Q: What does LC-ωPBE-D3(BJ)/SMD//B3LYP-D4 give for the aqueous Ga(NH₂)₂(NH₃)-NHGa(NH₂)₂(NH₃) + H₃PO₄ reaction (Ga–N cleavage, GaN cluster model) (pathway with the entering group first bound to the metal, at 1 M etchant with 3 more explicit waters) (remark: this method missed its lab check; the metal has fewer neighbors than in many solids, so may react far more easily than its film; the metal may hold too few waters; ωB97M-V's barriers on metals are below measured ones; forms with a further bridge, which can be much lower, were left out)?
A: The maximum Gibbs energy rise from the reactants or any minimum to a later transition state at 25 °C is 41.6 kJ/mol and the log10 of the reaction rate per bond in 1/s from the Eyring equation at 25 °C with 1 M etchant is 5.5.

Q: What does RPBE//rev-vdW-DF2 give for the reaction SiH3I* → SiH3* + I* on Si-terminated HfSi(210) (axes b < c < a) (remark: it probably has a faster way to split; no saddle was found on the path)?
A: The energy of the highest point on the proposed path relative to the adsorbed reactant is 0.00 eV and the highest energy on the proposed pathway, relative to the vapour-phase reactant is -0.97 eV.

Task: estimate the r2SCAN on HSE06 geometries result for Ca_Hf–N_O in monoclinic HfO₂ (charge 0, spin 1/2, on the O site with 3 Hf at a mean 2.08 Å, about C1 symmetry, nucleus: Hf with 7 O at 2.07 to 2.24 Å and 1 N at 2.28 Å, 2.28 Å from the atom with the most spin) (remark: the isotropic part lacks core polarization).
Answer: ¹⁷⁷Hf isotropic hyperfine parameter a_iso -10.0 MHz and dipolar ¹⁷⁷Hf hyperfine coupling constant T (A∥ = a_iso + 2T) -0.42 MHz

Task: estimate the rev-vdW-DF2 result for CH₃ adsorbed on RuAl(110) exposing both Al and Ru atoms.
Answer: shortest C-Al distance (adsorbate C, surface Al) 2.27 Å, shortest C-Ru distance (adsorbate C, surface Ru) 2.29 Å and longest C–H bond in the adsorbed species 1.13 Å

Q: What does HSE06 give for an Ag_Si center in beta-Si₃N₄ in No. 176 (charge -2, spin 1/2, about Cs symmetry, nucleus: N with 2 Si at 1.66 to 1.67 Å and 1 Ag at 2.04 Å, 2.04 Å from the atom with the most spin)?
A: The l = 1 component of the spin population in the atom's PAW sphere is 0.205 electrons.

Q: What does HISS give for Re on Ga's site in beta-Ga2O3 in C2/m (on the Ga site with 6 O neighbours at a mean 2.00 Å, net spin 2 μB at charge +2 and 3 μB at charge +1) (remark: this method missed its lab check)?
A: The charge-state transition level (2+/+) referenced to the VBM is 2.18 eV and the charge-state transition level (2+/+) under the CBM is 3.21 eV.

Q: What does rev-vdW-DF2 give for N at a subsurface interstitial site of the Al-terminated γ-phase TiAl(110) surface (indices of the four-atom cell, the most weakly bound atom of an adsorbed layer of 4.4 N atoms/nm² (3 per cell), with the others left on the surface, most stable site up to 2.15 Å deep) (remark: this method missed its lab check on pure metals)?
A: The ΔE vs. N(ads) is -1.12 eV.

Task: estimate the HSE06 result for Al_Hf–N_O in ZrHfO₄ in No. 7 (polar orthorhombic phase, Hf and Zr in alternate (001) planes, charge +3, spin 1/2, on the O site with 2 Hf and 1 Zr at a mean 2.11 Å, about C1 symmetry, nucleus: Zr with 7 O at 2.09 to 2.28 Å, 3.19 Å from the atom with the most spin).
Answer: ⁹¹Zr nuclear quadrupole coupling constant (NQCC) -30.6 MHz, asymmetry parameter η 0.77, Voronoi atomic spin population ρ 0.005 electrons, integrated s spin density inside the atomic PAW sphere 0.002 electrons, l = 1 component of the spin population in the atom's PAW sphere 0.001 electrons and d-orbital spin population in the atom's PAW sphere 0.004 electrons

Q: What does PBEsol give for a suspended 0.61 nm diameter [110]-oriented nanowire of Ni in No. 225 (7 atoms/cell)?
A: The fraction of bulk bonds broken in the ideal cut (bond cutoff 2.94 Å) is 36 % and the proportion of under-coordinated atoms in the unrelaxed, as-cut geometry is 86 %.

Task: estimate the r2SCAN+rVV10 result for one Kr atom in HfAl₂O₅ in the amorphous state (at one cell's bottleneck, in a ring of 4 Al, 2 Hf and 6 O atoms, centred 1.54 Å from the nearest atom of the undisturbed glass, closest contact Kr to O 2.54 Å, at the transition state) (remark: a learned potential made the glass; bonds of the glass change; a lower path may be missing).
Answer: Bader charge on Kr 0.00 e, greatest distance moved by any atom of the glass 1.28 Å, glass strain energy 3.80 eV and deformation energy E_def remaining after guest removal 0.55 eV

Q: What does r2SCAN give for an O atom (bonded to 2 In and 1 Ga; 3.11 Å from the defect) (the higher in shift of 2 such) at an O vacancy (charge +2; the missing O was bonded to 3 In; nearest metals In at 2.3 Å, In at 2.5 Å, In at 2.8 Å, In at 3.0 Å and In at 3.1 Å) in amorphous In-Ga-Zn oxide (In:Ga:Zn = 4:1:1) (remark: not checked against measurements; a learned potential made the glass; without the cell's charged background, about 0.2 eV higher per unit of positive charge; with the core hole its sign may differ)?
A: The initial-state oxygen 1s core-electron binding energy minus its mean value in the film without defects is 0.43 eV and the initial-state contribution to the O 1s binding energy shift, referenced to the same atom with no defect present is 0.35 eV.

Q: What does r2SCAN on r2SCAN+rVV10 geometries give for the reaction Se-Se + HF → Se-F + H-Se of one molecule with one Se-Se bond in amorphous As2Se3 (at one 2.35 Å bond picked for a low transition state, for a low product and as typical, with the attacked Se bonded to 1 Se and 1 As, and the leaving Se to 1 Se and 1 As at an angle of 101° to the bond) (remark: the same calculation in r2SCAN+rVV10 missed its lab check on reaction energies; a learned potential made the glass; other bonds change too; the attacked bond doesn't fully break)?
A: The energy of reaction from the separated gas molecule and glass, negative when energetically favored is 1.19 eV.

Q: What does rev-vdW-DF2//r2SCAN+rVV10 give for the etch step (*O)Si(CH3)3 + HF(g) + H2O(g) → (*O)SiF(CH3)2 + CH4(g) + H2O(g) (HF replacing CH3, with H2O as the proton's relay) on trimethylsilylated α-cristobalite SiO₂(101) with 2.4 OSiMe3 and 2.4 OH per nm² (1.63 nm² supercell) (remark: not checked against measurements)?
A: The coadsorption energy of the two molecules before reaction (negative = bound) is -1.39 eV, the reaction energy from the separated reactants to the separated products is -1.89 eV, the energy of the adsorbed products relative to the separated reactants, before desorption is -2.25 eV and the total desorption energy of both gaseous products is 0.36 eV.

Q: What does HSE06 on r2SCAN geometries give for a Ga atom (bonded to 5 O at 1.86 to 2.14 Å) in amorphous Ga-Zn-O with Ga:Zn = 1:1 (defect-free, melt-quenched sample 4) (remark: such values missed their lab check; a learned potential made the glass)?
A: The ⁷¹Ga quadrupolar coupling constant C_Q is 13.0 MHz.

Task: estimate the HSE06 result for a C_Al center in AlGa₃P₄ in No. 215 (ordered alloy) (remark: a further charge may be stable; this method missed its lab check).
Answer: maximum stable charge state 1 e and lowest stable net charge -1 e

Q: What does HSE06 on r2SCAN+rVV10 geometries give for polar orthorhombic (Pca21) ZrO2 with uncompensated vacancies on 3.12% of the O sites ((001) film at 0% biaxial strain, Zr32O62 cell, lowest unconstrained path found for polarization reversal in 32 formula units)?
A: The calculated VBM–CBM gap (at the transition state) is 2.12 eV.

Q: What does RPBE on r2SCAN+rVV10 geometries give for a short-circuited metal/insulator/metal stack of monoclinic P21/c HfO₂(001) with O-terminated RuO₂(100) contacts on both sides (8 cation planes thick, clamped to the polar phase's lattice, twofold axis a along the polar phase's long axis, rutile RuO2 strained to fit the film, single domain) (remark: not checked against measurements; an electrode reconstructed; an interface reacted)?
A: The out-of-plane electric field strength in the film is 0.0 MV/cm.

Q: What does r2SCAN-D4 on a saddle from the learned potential OrbMol-v2 give for the gas-phase reaction MoO2(acac)2 + C6H5OH → MoO2(OC6H5)(acac) + Hacac (second reactant: a molecular model of a phenolic hydroxyl; surface modeled: an oxidised carbon mask, or a resist; Hacac: acetylacetone (enol), acac: acetylacetonate) (remark: not checked against measurements; DFT didn't confirm this saddle)?
A: The Eel(TS) − ΣE_el(isolated reactants) for the singlet path is -9.9 kJ/mol.

Task: estimate the ωB97M-V/C-PCM//B3LYP-D4 result for the aqueous cleavage of the Si-C bond of Si(OH)2F-CH3 (a cluster model of a low-k organosilicate) by two HF (3 further explicit waters, etchant at 1 mol/L, its parts already together, associative path) (remark: this method missed its lab check; the change with temperature is unreliable; B3LYP-D4 and ωB97M-V disagree, so the saddle may be misplaced).
Answer: common logarithm of the transition-state theory (TST) rate per bond per second with 1 molar pre-associated etchant at 80 °C -9.9

Q: What does DD-r2SCAN give for Ag on Ga's site in zinc-blende GaP in F-43m (net spin 1 μB at charge -1 and 0 μB at charge -2)?
A: The offset ΔQ of the potential energy curve minima for charge states -1 and -2 is 1.70 amu^½ Å and the largest shift in atomic position between the relaxed -1 and -2 charge states is 0.07 Å.

Task: estimate the PBEsol on HSE06 geometries result for Ga_Al–N_O in α-Al₂O₃ in No. 167 (charge 0, spin 1/2, about C1 symmetry, nucleus: O with 4 Al at 1.87 to 2.03 Å, 2.69 Å from the atom with the most spin).
Answer: ¹⁷O isotropic hyperfine coupling constant -10.6 MHz, anisotropic part b of the ¹⁷O hyperfine interaction (A∥ = a_iso + 2b) -8.95 MHz, ¹⁷O quadrupole coupling constant 2.26 MHz and Voronoi atomic spin population ρ 0.054 electrons

Q: What does ωB97M-V/SMD//B3LYP-D4 give for the aqueous cleavage of the Si-H bond of Si(OH)3-H by water (helped by NH3) (3 further explicit waters, etchant at 1 mol/L, associative path) (remark: this method missed its lab check)?
A: The Gibbs free energy of association of the separated reactants into the reactant complex at 25 °C is 22.2 kJ/mol, the activation free energy ΔG‡ from the isolated reactants to TS1 at 25 °C (H transfer with formation of the Si-O bond) is 53.8 kJ/mol, the G(first intermediate, adduct) − G(separated reactants) at 25 °C is 44.6 kJ/mol, the ΔG_TS2 relative to the free reactants (Si-H breaking, T = 25 °C) is 76.8 kJ/mol, the free energy of intermediate 2, with the bond cleaved and a new group on the centre, relative to the isolated reactants at 25 °C is 46.2 kJ/mol and the TS3 free energy referenced to the free reactants (H transfer, 25 °C) is 47.9 kJ/mol.

Q: What does r2SCAN on HSE06 geometries give for Al_Si–Al_Si in zircon-type ZrSiO₄ (charge -1, spin 1/2, about Cs symmetry, nucleus: Al with 4 O at 1.73 Å, part of the defect, 3.3 Å from the atom with the most spin) (remark: this charge is never the stable one; the isotropic part lacks core polarization)?
A: The ²⁷Al Fermi contact coupling A_iso is -5.32 MHz and the ²⁷Al dipolar hyperfine coupling b (A∥ = a_iso + 2b) is 0.34 MHz.

Q: What does RPBE//r2SCAN+rVV10 give for the reaction N(g) → N(surface) on clean Mo(211) surface after uptake of 8.3 N atoms/nm² (0.97 nm² supercell) (remark: r2SCAN+rVV10 missed its lab check; a rebuilt layer, which a real surface needn't reach; r2SCAN+rVV10's magnetism here may be an artefact)?
A: The integral reaction energy at this coverage, averaged from zero coverage is -6.21 eV.

Q: What does r2SCAN on HSE06 geometries give for La_Zr–Vac_O in monoclinic ZrO₂ (charge -2, spin 1/2, on the O site with 3 Zr at a mean 2.09 Å, about C1 symmetry, nucleus: Zr with 6 O at 2.05 to 2.35 Å, 3.31 Å from the atom with the most spin) (remark: hardly checked against measurements for such a metal; the orbital term is left out, and may be large; the isotropic part lacks core polarization; in a test radical the isotropic part was over 25% off the all-electron value)?
A: The ⁹¹Zr anisotropic hyperfine coupling constant b (A∥ = a + 2b) is 3.08 MHz.

Q: What does r2SCAN+rVV10 give for the band of the torsion of CH3 bonded to N (mixed with the skeletal bend at Hf bonded to three N and O; 2 modes per cell) at the reacting site after the step O-H* + Hf(NMe2)4 → O-Hf(NMe2)3* + HNMe2 on Si₀.₅Ge₀.₅(100), with OH on each dimer's Si and H on its Ge, on alternate sides of the row (1.2 nm² surface cell) (remark: one random arrangement of the alloy; the product may have lower forms)?
A: The participation of the named motion in the band is 51 %.

Q: What does rev-vdW-DF2 give for the reaction cyclo[CH2CH2CHCHCH]* → CpH* + H* on Al/Cu-terminated θ-CuAl2(101) (remark: this method missed its lab check)?
A: The intrinsic activation energy of the surface step, from the adsorbed reactant is 0.86 eV.

Task: estimate the ωB97M-V/SMD//B3LYP-D4 result for the aqueous etching reaction in which HF acts with H₃PO₄ to split the Si–N bond of Si(NH₂)(OH)₂-NH₂ (a model cluster for Si3N4) (associative reaction path, 1 M etchant as a preformed complex, 3 added explicit waters) (remark: this method missed its lab check).
Answer: ΔE_elec of the adduct intermediate Int3 vs. separated reactants -177.8 kJ/mol, relative electronic energy of TS4 (Si–N bond breaking, separated reactants set to zero) -106.2 kJ/mol and product complex (PC) electronic energy relative to infinitely separated reactants -208.8 kJ/mol

Task: estimate the r2SCAN result for an In atom (with a share of the trapped electrons; neighbours O at 2.21, 2.24, 2.36 and 2.37 Å; nearest metal In at 3.07 Å; 2.1 Å from the defect) at an O vacancy holding one H (charge -1; as H on metal; the missing O was bonded to 3 In and 1 Zn; nearest metals In at 2.1 Å, Zn at 2.3 Å, In at 2.4 Å, In at 2.4 Å and In at 3.1 Å) in amorphous In-Ga-Zn oxide (In:Ga:Zn = 1:3:6) (remark: a learned potential made the glass; it may ionize in a larger cell; metals trap two of the electrons, and in HSE06 such forms are almost never as stable as charge +1).
Answer: change in s-orbital occupation in the atomic sphere relative to the same atom in the defect-free structure 0.26

Task: estimate the rev-vdW-DF2 result for an ordered monolayer of the thiol C12H26S (R-SH → RS* + ½ H2, R = dodecyl) on bare WC(0001), ending in W (4.55 molecules per nm², 1 per cell) (remark: this kind of calculation missed its lab check).
Answer: height of the monolayer's topmost atom above that of the uncoated surface, excluding hydrogen atoms 13.7 Å

Task: estimate the r2SCAN+rVV10 result for polar Pca2₁ ZrO₂ with cation-site fractions of 3.12% Ba and 6.25% Nb (zero pressure, single Zr₂₉Nb₂BaO₆₄ SQS realization, uniform (no nucleation or domain walls) switching via Pbcm with through-plane O displacement past the cations).
Answer: VTS per cation 33.57 Å³ and calculated VBM–CBM gap (at the transition state) 3.51 eV

Q: What does r2SCAN give for an O atom (bonded to 1 In and 2 Ga; 3.31 Å from the defect) at an O vacancy holding one H (charge +1; as H on metal; the missing O was bonded to 2 In, 1 Ga and 1 Zn; nearest metals Ga at 2.1 Å, In at 2.2 Å, Zn at 2.3 Å, In at 2.9 Å and Ga at 3.5 Å) in amorphous In-Ga-Zn oxide (In:Ga:Zn = 2:3:1) (remark: not checked against measurements; a learned potential made the glass; without the cell's charged background, about 0.2 eV higher per unit of positive charge; with the core hole its sign may differ)?
A: The initial-state oxygen 1s core-electron binding energy minus its mean value in the film without defects is 0.20 eV and the initial-state contribution to the O 1s binding energy shift, referenced to the same atom with no defect present is -0.08 eV.